1. zinc monoselenide (space group R-3m): RPA@r2SCAN formation energy -0.75 eV/atom [expt.: ZnSe (F-43m): formation enthalpy = -159.1 kJ/mol, or -0.8245 eV/atom (298 K)]
2. S4 Se2 Sn1 Ta2 (space group P3m1): LDA (remark: doubtful: it includes the strain energy of another functional's geometry) formation energy -0.75 eV/atom